Simulation summary

Within PBEsol, Ba3V2O7 [No. 139] ((110)-layered antiferromagnetic order) is found to have a total magnetic moment per atom of 0.0 μ_B/atom.

MnIrCoPb [No. 216] (with the lattice vectors of MnIrCoGe) was studied in optB88-vdW, where its total magnetic moment per atom equals 1.3 μ_B/atom.

UNi2Ge2 [No. 139] ((100) biaxial strain, ε∥ = +3%, ε⊥ = 0) was studied in LDA, where its total magnetic moment per atom equals 0.0 μ_B/atom.

Within PBEsol, FeCo2Ge4 [No. 12] ((001) biaxial strain, ε = +0.8%) is found to have a total magnetic moment per atom of 0.1 μ_B/atom.

Within PBEsol, BaMnO2 [P3121] is found to have a total magnetic moment per atom of 1.2 μ_B/atom.

Ti3GeO [Pm-3m] (on the lattice of Ti3PbO) was studied in PBEsol, where its total magnetic moment per atom equals 0.4 μ_B/atom.

Fe7Co2Al3 [No. 12] was studied in PBEsol+SOC, where its total magnetic moment per atom equals 1.3 μ_B/atom.

EuLiTeF [No. 129] was studied in PBEsol+SOC, where its total magnetic moment per atom equals 1.7 μ_B/atom.

Within PBEsol, Mn3P [I-4] is found to have a total magnetic moment per atom of 0.2 μ_B/atom.

Within WC, MnCo [No. 221] (uniaxial strain ∥ [001]: +3%) is found to have a total magnetic moment per atom of 2.0 μ_B/atom.

Ta2Co6B [No. 225] (spin-polarized, FM) was studied in MS-B86bl, where its total magnetic moment per atom equals 0.1 μ_B/atom.

CaMnO2 [No. 123] (with the lattice vectors of CaFeO2) was studied in TPSS, where its total magnetic moment per atom equals 0.8 μ_B/atom.

GdAgOS [No. 129] (with the lattice vectors of GdAgOSe) was studied in PBEsol, where its total magnetic moment per atom equals 1.8 μ_B/atom.

InCoF6 [No. 148] was studied in rMS-RPBEl, where its total magnetic moment per atom equals 0.5 μ_B/atom.

Mn3Sn [No. 194] (6 GPa) was studied in rVV10, where its total magnetic moment per atom equals 1.2 μ_B/atom.

MnPd11 [No. 71] was studied in PBEsol (remark: not the ground state), where its total magnetic moment per atom equals 0.4 μ_B/atom.

Within LDA, MnTiCl6 [R-3] (+2.25% shear strain between [11-20] and [0001]) is found to have a total magnetic moment per atom of 0.6 μ_B/atom.

Within PBEsol, Hf3Ru2Fe [No. 123] (12 GPa) is found to have a total magnetic moment per atom of 0.0 μ_B/atom.

Gd4BiSbS4 [No. 123] was studied in PBEsol, where its total magnetic moment per atom equals 2.8 μ_B/atom.

Within HSE03, SrCo2O3 [Cmmm] (remark: doubtful) is found to have a total magnetic moment per atom of 0.6 μ_B/atom.

Ni2Mn3GaO8 [P2/c] was studied in PBE+U, where its total magnetic moment per atom equals 0.6 μ_B/atom.

IrCoIn2 [No. 123] was studied in WC, where its total magnetic moment per atom equals 0.1 μ_B/atom.

VPt2Al4 [R-3m] was studied in HISS (remark: not the ground state), where its total magnetic moment per atom equals 0.0 μ_B/atom.

Cr2FeGaN [No. 123] ((001) biaxial strain, ε = +1.2%) was studied in r2SCAN, where its total magnetic moment per atom equals 1.6 μ_B/atom.

Within HLE17, Rb2MoBr6 [No. 225] is found to have a total magnetic moment per atom of 0.2 μ_B/atom.

A sheet of NpSO5 (+3.6% biaxial strain in its plane) was studied in HISS, where its total magnetic moment per atom equals 0.1 μ_B/atom.

Ru3Ir2Co5 [No. 156] was studied in v2-sregTM, where its total magnetic moment per atom equals 0.9 μ_B/atom.

LiNbO3-type TiFeO3 was studied in r2SCAN, where its total magnetic moment per atom equals 0.8 μ_B/atom.

MnFe4Al3 [P4/mmm] was studied in r2SCAN (remark: doubtful: it relaxed to a cell whose proportions differ from the given one's by over 8%), where its total magnetic moment per atom equals 1.5 μ_B/atom.

Within PBEsol, Mo2CrN [No. 194] is found to have a total magnetic moment per atom of 0.3 μ_B/atom.

Within PBE+U, Co2IrMoO8 [C2/m] is found to have a total magnetic moment per atom of 0.2 μ_B/atom.

Within LDA, Mn5In [No. 65] is found to have a total magnetic moment per atom of 0.5 μ_B/atom.